DFT results

HfMg2AsO6 [R3]; r2SCAN+rVV10 (remark: doubtful: the average over energy may be far from the value at the Fermi level itself, and can even change the other way); density of states N(E) averaged over approximately E_F ± 0.2 eV 0.358 states/eV per atom
InPd2Hf [P4/mmm], +1.5% uniaxial strain along [100], other dimensions held; PBEsol; density of states N(E) averaged over approximately E_F ± 0.2 eV 0.512 states/eV per atom; average Fermi velocity 4.037 10⁵ m/s; strain energy E_s 2.302 meV atom⁻¹; uniaxial stress (+ tensile, − compressive) 2.619 GPa
Al3Ga3InAs7 [R3m], -1.5% biaxial strain in the (0001) plane; HSE06; mean atomic volume 23.2 Å³ per atom
Ni2RhNb [P4/mmm]; PET-OMat-S (machine-learned potential); G_Hill 94.15 GPa; polycrystalline Young's modulus (Hill) 247.1 GPa; elastic tensor component C11 324.7 GPa; elastic tensor component C12 182.0 GPa; elastic tensor component C13 168.7 GPa; elastic tensor component C33 288.5 GPa
CuZn3Ir4V4 [I4mm]; SevenNet-0 (machine-learned potential); formation energy per atom -0.37 eV atom⁻¹
LiMgPdSn-type CoFeCrGe; r2SCAN; mean atomic volume 11.4 Å³ per atom
BaNi3 [R-3m]; MACE-MPA-0 (machine-learned potential); mean atomic volume 20.1 Å³ per atom
Ba5V5O14 [P-3m1]; r2SCAN; mean atomic volume 14.5 Å³ per atom